First-principles data

compound; symmetry; functional; remark; ΔHf [eV/atom]
hexagonal Sc₂Mn₃Fe; #194; LDA; doubtful: it includes the strain energy of another functional's geometry; -0.24
tetragonal ScCo₂Ga₂; #139; PET-OMat-S (machine-learned potential); -; -0.31
tetragonal GeSi₂C₂Sn; #119; r2SCAN; -; 0.42
IrRh2Co2Pt3; Fmmm; SOGGA; doubtful: it includes the strain energy of another functional's geometry; 0.00
monoclinic Rb₂Li₂ZrS₄; #5; PBEsol; -; -1.28
Rb2NaTa3S9; P-3m1; PBEsol; -; -0.99
monoclinic Au₆Sn₅; #15; PBEsol; -; -0.14
monoclinic InGa₄P₄Sb; #8; SevenNet-l3i5 (machine-learned potential); -; -0.31
rhombohedral Pb₂Mg₃S₄Se; #160; SevenNet-0 (machine-learned potential); -; -0.97
TlGaSeTe; P-6m2; optB88-vdW; -; -0.24
monoclinic Be₂Si₂PAs₃; #5; HSE06; -; -0.34
rhombohedral CaS₂C₂O₆F₆; #148; rev-vdW-DF2; -; -1.79
tetragonal BeCd₄Se₅; #82; HSE06; -; -0.77
monoclinic RuCo₂Ni; #8; BLYP; doubtful: it includes the strain energy of another functional's geometry; 0.19
cubic MnIrCoSn; #216; optB88-vdW; -; -0.11
trigonal HfVZr₃S₁₀; #156; r²SCAN+D3(BJ); -; -1.67
monoclinic Ba₂SrCdTe₄; #10; HSE06; -; -1.54
trigonal LaGeNbO₆; #163; WC; doubtful: it includes the strain energy of another functional's geometry; -2.67
trigonal U₂AsN₂; #164; PBEsol; -; -1.29
Sn7Ge4Pb; P3m1; LDA; doubtful: it includes the strain energy of another functional's geometry; 0.08
IrTl2SbO8; Cmmm; MACE-MPA-0 (machine-learned potential); -; -1.01
rhombohedral Cd₇S₅SeTe; #160; r2SCAN; -; -0.63
cubic TaPt₃; #221; LDA; -; -0.57
tetragonal Cs₄TaSb₃N₈; #81; PBEsol; -; -0.11
AlB7P6As2; P3m1; MACE-MPA-0 (machine-learned potential); -; -0.24
IrRh2CoAl4; R-3m; GAM; -; -0.87
rhombohedral Mg₂Sc₂Pt₃; #166; RPA@r²SCAN; -; -1.01
monoclinic Au₈Zn₂Mg; #12; PBEsol; -; -0.25
orthorhombic SrY₂S₃; #71; PET-OMat-S (machine-learned potential); -; -2.01
hexagonal Lu₂N; #186; OFR2; doubtful: it includes the strain energy of another functional's geometry; -1.27
orthorhombic LiMgLa₂Rh₂Si₄; #21; r²SCAN+rVV10; doubtful: it includes the strain energy of another functional's geometry; -0.77
monoclinic Mn₃Fe₂Co; #8; PBEsol; -; 0.09